{"formula": "TiZn gate on HfO2", "xc": "r²SCAN with HSE06 band edges", "remark": "a learned potential made the glass; doubtful", "p-type SBH [eV]": 4.17}
{"formula": "Ru3Ga gate on Al2O3", "xc": "r²SCAN with HSE06 band edges", "remark": "a learned potential made the glass; doubtful", "p-type SBH [eV]": 4.04}